## a-SiO₂ with OH coverage of 4.1 nm⁻², O atom (bonded to C and Hf; one of 4 alike) of intact adsorbed Hf(OEt)4, coverage = 0.34/nm2
r2SCAN ΔSCF on r2SCAN+rVV10 geometries results
remark: not checked against measurements; one small patch, and a learned potential made the glass; the surface is metastable, as it has a lower form; at best metastable, as a reacted form is lower
core-level O 1s binding-energy shift (relative to O bonded to C and Hf in gaseous Hf(OEt)4, a mean over 4 such atoms): 0.12 eV
initial-state part of the O 1s shift (relative to O bonded to C and Hf in gaseous Hf(OEt)4, a mean over 4 such atoms): 0.68 eV
final-state (screening) part of the O 1s shift (relative to O bonded to C and Hf in gaseous Hf(OEt)4, a mean over 4 such atoms): -0.56 eV

## In-Ga-Zn oxide (amorphous, 2:1:1 metal atomic ratio), Ga atom (bonded to 4 O; 3.95 Å from the defect) at an O vacancy with one H 2.6 Å away (charge -1; as H on metal; the missing O was bonded to 2 In and 2 Zn; the metals nearest to the vacant site are Zn at 1.6 Å, In at 1.9 Å, In at 2.1 Å, Zn at 2.5 Å and Zn at 3.5 Å)
LAK on r2SCAN geometries results
remark: such values missed their lab check; a learned potential made the glass; metals trap two of the electrons, and in HSE06 such forms are almost never as stable as charge +1
⁷¹Ga quadrupolar coupling constant C_Q: 17.6 MHz